Simulation summary

strontium iodide in Pnma, no. 62 was studied in the RPA on a second structure type (on r2SCAN's orbitals), where its relative energy of the rutile form by the RPA equals 34 meV per atom and its absolute RPA energy difference from the rutile form equals 34 meV per atom.